Calculated properties

crystal & system & functional & remark & nuclear quadrupole coupling constant C_Q of ¹⁷O [MHz] \\
\hline
amorphous In-Ga-Zn oxide (In:Ga:Zn = 2:1:3) & O atom (bonded to 1 In, 1 Ga and 1 Zn; 3.67 Å from the defect) at an O vacancy (charge 0; the missing O was bonded to 2 In, 1 Ga and 1 Zn; nearest metals Ga at 1.7 Å, In at 2.1 Å, In at 2.4 Å, Zn at 2.7 Å and Zn at 2.9 Å) & LAK on r2SCAN geometries & such values missed their lab check; a learned potential made the glass; it may ionize in a larger cell & 3.69 \\